Formula	System	Method	Remark	Result
amorphous HfO2 surface with an OH density of 6.7 nm⁻²	reaction O-H* + Hf(NO3)4 → O-Hf(NO3)3* + HNO3 at a full inhibitor layer of (dimethylamino)trimethylsilane (bound by SiMe3(NMe2) + H* → SiC3H9* + C2H7N; 2.5 per nm²), less one molecule per cell,, in-plane cell area 1.19 nm²	rev-vdW-DF2//r²SCAN+rVV10	not checked against measurements; from a constrained structure, not a true saddle; one patch of a glass that a learned potential made; the true top may be higher	transition-state energy (relative to the separated reactants) -0.39 eV; activation barrier (from the adsorbed state) 1.26 eV; shift of the transition-state energy by the inhibitor (inhibited less uninhibited surface, each at its best site) 0.75 eV
bare W(110)	reaction MoO2(acac)2 → MoO(acac)2* + O* (MoO2(acac)2 = bis(acetylacetonato)dioxomolybdenum) at a full inhibitor layer of acetylacetone (enol) (bound by Hacac → C5H7O2* + ½ H2; 2.7 per nm²), 1.48 nm² cell	rev-vdW-DF2//r²SCAN+rVV10	not checked against measurements; from a constrained structure, not a true saddle; other bonds change too; the inhibitors move aside, over an unknown barrier; the top may be a constrained point on the way into the layer	transition-state energy (relative to the separated reactants) 0.20 eV; shift of the transition-state energy by the inhibitor (inhibited less uninhibited surface, each at its best site) 5.71 eV
clean (0001) surface of ruthenium	reaction [C3H5O]* + HfCl4 → Cl* + [C3H5O]HfCl3* at a full inhibitor layer of acetone (bound by acetone → C3H5O* + ½ H2; 4.4 per nm²), in-plane cell area 1.57 nm²	optB88-vdW//r²SCAN+rVV10	not checked against measurements; from a constrained structure, not a true saddle; the top may be a constrained point on the way into the layer	transition-state energy (relative to the separated reactants) -0.40 eV
amorphous SiO2 surface with an OH density of 4.1 nm⁻²	reaction O-H* + HfCl4 → O-HfCl3* + HCl at a full inhibitor layer of benzoic acid (bound by PhCOOH + OH* → C7H5O2* + H2O; 3.4 per nm²), less one molecule per cell,, in-plane cell area 1.45 nm²	ωB97M-V//r²SCAN+rVV10	not checked against measurements; one patch of a glass that a learned potential made; the slab has a lower form	transition-state energy (relative to the separated reactants) -0.60 eV; activation barrier (from the adsorbed state) 1.09 eV; shift of the transition-state energy by the inhibitor (inhibited less uninhibited surface, each at its best site) 0.11 eV; reaction energy (from the separated reactants to the adsorbed products) -0.67 eV; reaction energy (from the separated reactants to the separated products) -0.78 eV
pristine (100) surface of TiN	reaction [C8H17S]* + Mo(CO)6 → [C8H17S]Mo(CO)5* + CO at a full inhibitor layer of 1-octanethiol (bound by OctSH → C8H17S* + ½ H2; 5.6 per nm²), less one molecule per cell,, in-plane cell area 1.78 nm²	rev-vdW-DF2//r²SCAN+rVV10	not checked against measurements; from a constrained structure, not a true saddle; the reference layer relaxed to a lower form	transition-state energy (relative to the separated reactants) 3.05 eV
bare Cu(111)	reaction [C4H9S]* + CoCp(CO)2 → [C4H9S]Co(C5H5)(CO)* + CO (CoCp(CO)2 = dicarbonyl(cyclopentadienyl)cobalt) at a full inhibitor layer of butanethiol (bound by BuSH → C4H9S* + ½ H2; 6.1 per nm²), less one molecule per cell,, 1.48 nm² cell	r²SCAN+rVV10	not checked against measurements; the top may be a constrained point on the way into the layer	transition-state energy (relative to the separated reactants) 1.49 eV; activation barrier (from the adsorbed state) 1.99 eV